{"compound": "Ni-Zn-Ga compound Ni5Zn4Ga", "space_group": "P4/mmm", "method": "r2SCAN", "interband ε2 at 0.5 eV": 38, "interband ε2 at 0.75 eV": 21, "interband ε2 at 1 eV": 18, "interband ε2 at 1.25 eV": 18, "interband ε2 at 1.5 eV": 17, "interband ε2 at 2 eV": 12}